{"formula": "W3Mo2", "sg": "Fmmm", "case": "(010) surface, 4.5 Å film", "xc": "PET-OMat-S (machine-learned potential)", "E_surf [J m-2]": 2.9}
{"formula": "FeCoB2 (010)", "sg": "Pmc21, orthorhombic", "case": "11.7 Å film", "xc": "PBEsol", "E_surf [J m-2]": 3.5}
{"formula": "Nb3MoCN2 (100)", "sg": "I4mm, tetragonal", "case": "4.4 Å film", "xc": "r2SCAN", "E_surf [J m-2]": 1.5}
{"formula": "α-titanium (0001)", "case": "15.8 Å film", "observed": "Ti (P63/mmc): mean surface energy = 1.7 J/m²", "xc": "CHGNet 0.3.0 (machine-learned potential)", "E_surf [J m-2]": 0.6}
{"formula": "ordered Zr0.25Ti0.75O2 (010)", "sg": "Cmmm, orthorhombic", "case": "10.0 Å film", "xc": "PBE", "E_surf [J m-2]": 0.7}
{"formula": "NbRu2Al", "sg": "Fm-3m", "case": "(110) surface, 4.3 Å film", "xc": "PBEsol", "E_surf [J m-2]": 2.7}
{"formula": "GeSi2N4 (010)", "sg": "P21/m, monoclinic", "case": "6.0 Å film", "xc": "PBE", "E_surf [J m-2]": 2.3}
{"formula": "GaB2N2As (010)", "sg": "Cm, monoclinic", "case": "6.0 Å film", "xc": "PBE+D3(BJ)", "remark": "doubtful: it includes the strain energy of another functional's geometry", "E_surf [J m-2]": 0.1}
{"formula": "Li2PbGeS4 (100)", "sg": "I-42m, tetragonal", "case": "6.5 Å film", "xc": "r2SCAN", "E_surf [J m-2]": 0.4}
{"formula": "rock-salt baria (110)", "sg": "Fm-3m, cubic", "case": "6.0 Å film", "xc": "rigid-ion Morse (force field)", "E_surf [J m-2]": 1.0}
{"formula": "La2Pd2Cd", "sg": "P4/mbm", "case": "(101) surface, 3.5 Å film", "xc": "PBEsol", "E_surf [J m-2]": 1.1}
{"formula": "bcc wolfram (111)", "case": "14.6 Å film", "observed": "W (Im-3m): mean surface energy = 2.8 J/m² (solid-vapor surface)", "xc": "MEAM (force field)", "E_surf [J m-2]": 4.0}